Calculated properties

According to PBEsol, Al2 B1 Ga1 N4 (No. 156) has a density of 4.113 g/cm³, a nearest-neighbor distance averaged over all atoms of 1.772 Å, a length of lattice vector a of 3.015 Å, a lattice constant c of 19.54 Å and a mean B-site bond distance (CN = 4) of 1.739 Å. At the PBE+D3(BJ) level, Pt1 Se4 Sn1 (No. 164) (same cell size and shape as VPtSe4) shows a nearest-neighbor distance averaged over all atoms of 2.575 Å and a mean Sn-site bond distance (CN = 6) of 2.665 Å.